trigonal AlAs$_3$Ga$_2$ (P3m1), keeping the Ga$_2$AlP$_3$ lattice / DFT (PBEsol) (remark: without LO-TO splitting) / highest-frequency Γ mode without LO–TO splitting: 417 cm⁻¹
cubic lanthanum (Fm$\bar{3}$m), at a pressure of 8 GPa / DFT (PBE) / density: 7.736 g/cm³ [measured: La (α, double hcp, P63/mmc) at ambient pressure: density = 6.146 g/cm³]
tetragonal CdO$_2$Sn (P4/nmm), keeping the SnGeO$_2$ lattice / DFT-LDA (remark: doubtful) / average DOS within approximately ±0.2 eV of the Fermi level: 0.130 states/eV per atom
orthorhombic HO$_2$Sc (Cmc2$_1$), at a pressure of 4 GPa / rev-vdW-DF2 (remark: doubtful) / m$_e$*: 1.68 mₑ
Pb2HfNbO6 (P4mm) / RPBE / N(E$_F$): 0.524 states/eV per atom
rhombohedral Hg$_6$MgSSeTe$_6$Zn (R3m), biaxial ε$_∥$ = -0.75%, (0001) plane / DFT (PBEsol) / length of lattice vector a: 8.854 Å / c lattice constant: 22.05 Å / density: 7.220 g/cm³ / average nearest-neighbor distance ⟨d$_{NN}$⟩: 2.630 Å / distance from sulfur to the closest atom in its first coordination shell: 2.343 Å / longest S bond length in the first coordination shell: 2.638 Å
orthorhombic CdFe$_6$Ge$_6$ (Cmcm) / DFT (PBE) / magnetization M: 0.8 μB/atom
BaSrCr2O6 (Fm-3m) / DFT (PBEsol) (remark: not the ground state) / magnetization M: 0.4 μB/atom